Computed values

methanol adsorbed on clean Ru(10-10), coverage 1.09 × 10¹⁴ cm⁻², molecular state; RPBE; shortest interfacial O-Ru bond, adsorbate O to substrate Ru 2.33 Å